CaCs₂Se₂ [Ibam]
functional: r²SCAN
electron effective mass: 0.33 m_e

LaSbSn₂ [P4/mmm]
functional: GGA-PBEsol
elastic constant C33: 81.09 GPa
elastic constant C44: 27.72 GPa
Poisson's ratio (Hill average): 0.316
longitudinal speed of sound in a polycrystal: 3.568 km/s
transverse speed of sound in a polycrystal: 1.852 km/s
elastic Debye temperature: 206.4 K

MgLa2Hg3 [P4/mmm]
functional: r²SCAN
density: 9.599 g/cm³
mean distance to the nearest neighbour: 3.199 Å
lattice constant a: 3.582 Å
lattice constant c: 12.19 Å
mean distance from the Mg site to its 8 nearest neighbours: 3.039 Å

In2AlNAs2 [Cm]
functional: r²SCAN
formation energy: -0.4 eV/atom

GaRuY [P6̄2m]
functional: HISS
volume: 18 Å³/atom

Co2RhAl3 [P4/mmm]
functional: r²SCAN
formation energy: -0.7 eV/atom

ordered ZrMoAl₀.₇₅Ga₀.₂₅ [Amm2]
functional: GGA-PBEsol
remark: without LO-TO splitting
highest zone-center phonon: 366 cm-1

ZrV5Ga2N2 [Amm2]
functional: vdW-DF3-opt1
volume: 12 Å³/atom

ordered SiTe₀.₅S₁.₅ [C2]
functional: r²SCAN
calculated band gap: 2.5 eV

PMCA Cu₂S₄SnZn, -3.6% biaxial strain in (001), no Poisson relaxation
functional: GGA-PBEsol
lowest optical phonon at the zone centre (negative if imaginary): 52.55 cm⁻¹

AuInSn₂ [I4/mmm]
functional: mBEEF
remark: doubtful
mean Fermi velocity: 11.67 10⁵ m/s

α-GeTe, (0001) biaxial strain, ε = -0.5%
functional: DD-r2SCANH
calculated band gap: 0.6 eV
measured: unstrained GeTe (R3m): optical gap 0.8 eV (crystalline, approximate absorption edge, probably Burstein-shifted above the true gap)